Calculated properties

crystal, space group, method, remark, mixing energy relative to SrBi2S6 and SrAs2S6 in the P-31m structure [meV atom⁻¹]
SrBiAsS6, P312, PET-OMAD-S (machine-learned potential), doubtful: the cell and its end members may not have kept one structure, 11.35